{"formula": "TaFeGe", "sg": "Pnma", "xc": "r²SCAN+DMFT at 600 K with a fixed double counting, paramagnetic", "DMFT bandgap Eg in the PM phase [eV]": 0.0, "equal-time local moment from DMFT [μ_B]": 2.005, "DMFT persistent local moment [μ_B]": 1.16}
{"formula": "LiFe6Ge5", "sg": "R-3m", "xc": "r²SCAN+DMFT at 600 K with a fixed double counting, paramagnetic", "DMFT bandgap Eg in the PM phase [eV]": 0.0, "largest equal-time local moment ⟨m_z²⟩^(1/2) from dynamical mean-field theory (DMFT) [μ_B]": 2.13, "largest screened local moment along one axis from paramagnetic DMFT [μ_B]": 1.35}